Ag4PdCa5(110) (P4/mmm), 5.1 Å film by HSE06 => density of states within about 0.2 eV of the Fermi level 0.438 states/eV per atom
Ni2NdP2 (I4/mmm) by MS-PBEl (remark: doubtful: the cell isn't fully relaxed) => density of states within about 0.2 eV of the Fermi level 0.386 states/eV per atom, spin polarisation near the Fermi level 7.98 %, largest spin moment on one atom 2.747 μB